DFT results

| compound | space group | theory | remark | result |
|---|---|---|---|---|
| La5AgTe8 | I-4 | r2SCAN+rVV10 | - | average net Bader charge per Ag atom 0.32 e; average net Bader charge per La atom 1.70 e; average net Bader charge per Te atom -1.10 e |
| Zr5Hf | #189 | r²SCAN | - | number of interstitial electrons per formula unit 0.08 |
| AgPd4Sr | #216 | r²SCAN | - | unscreened free-carrier plasma energy ħω_p 4.25 eV; lowest-energy plasmon 8.99 eV; plasmonic quality factor −ε_1/ε_2 at 633 nm 0.40; α_s (opaque sample) 37 %; T_vis of a 10 nm film 32 %; average interband ε₂ between 800 and 2500 nm 40 |
| MnNi3Na6Sb2O12 | #3 | r2SCAN+U | - | first-neighbor distance r(Sb–O) 2.00 angstrom; first-neighbor distance r(Ni–O) 2.11 angstrom; first-neighbor distance r(Mn–O) 2.19 angstrom; first-neighbor distance r(Na–O) 2.30 angstrom |
| Sc2Ni2Sn | P4/mbm | r²SCAN | - | CIE 1976 lightness 78; CIE a* 2; yellowness (b*) 0.00; CIELAB chroma C* 2 |
| RhNiYGe2 | #129 | r²SCAN | - | V/N 16.4 A^3/atom |
| CrCoLi4O6 | #5 | r2SCAN+U | - | electron effective mass along b 3.2 m₀; conduction-band effective mass 7° off the bc-plane normal 3.9 m₀; electron effective mass along a direction 7° from [001] 7.5 m₀ |
| NiMn2SnO6 | P1 | HSE06 | - | computed smallest direct band-gap energy E_g,dir 1.82 eV; computed E_gap with SO coupling 1.82 eV |
| AlMo4S8 | R3m | HSE06 | - | computed smallest direct band-gap energy E_g,dir 1.11 eV |
| C28H38Cl2Cu2N2P2PtS2 | #2 | r2SCAN+rVV10 | - | Cu 3d electron count per atom (filled states) 9.6; band center ε_3d − E_VBM of occupied Cu states -1.36 eV; C 2p electron count per atom (filled states) 3.0; band center ε_2p − E_VBM of occupied C states -5.47 eV; P 3p electron count per atom (filled states) 2.4; band center ε_3p − E_VBM of occupied P states -4.49 eV |
| Be8Na5RbO11 | #2 | r²SCAN | - | average net Bader charge per Rb atom 0.83 e; average net Bader charge per Na atom 0.88 e; average net Bader charge per Be atom 1.74 e; average net Bader charge per O atom -1.74 e |
| Fe3O2F4 | #1 | r2SCAN+U | - | first-neighbor distance r(Fe–O) 1.85 angstrom; first-neighbor distance r(Fe–F) 1.98 angstrom |
| Gd2Mo3O12 | P-421m | r2SCAN shifted to the HSE06 gap | - | energy at which direct absorption first reaches 1 per micrometre 5.25 eV; computed absorption onset energy minus bandgap 0.16 eV; energy at which direct absorption first reaches 10 per micrometre 5.57 eV; linear absorption coefficient (direct transitions, 589 nm) 0.00 per μm; ideal solar cell efficiency for a 0.5 μm thick absorber with direct absorption only 0.0 % |
| kyawthuite (bismuth antimonate) | - | r²SCAN | - | electric field gradient V_zz at Bi -48.5 ×10²¹ V/m²; (V_xx − V_yy)/V_zz at the Bi site 0.09; abs(C_Q) for Bi 495 MHz; maximum bismuth nuclear quadrupole resonance (NQR) frequency 82.5 MHz; electric field gradient V_zz at Sb -3.88 ×10²¹ V/m²; (V_xx − V_yy)/V_zz at the Sb site 0.34 |
| C19H18OS | #2 | HSE06 | - | computed smallest direct band-gap energy E_g,dir 3.16 eV; computed E_gap with SO coupling 3.10 eV |
| In3Au2IrY3 | #189 | r²SCAN | metallic, and in good metals electrons carry most of the heat | B/G ratio 2.43; longitudinal wave velocity 3.96 km/s; shear wave velocity 2.04 km/s; average speed of sound 2.29 km/s; θ_D 242 K; minimum lattice thermal conductivity κ_min 0.56 W m⁻¹ K⁻¹ |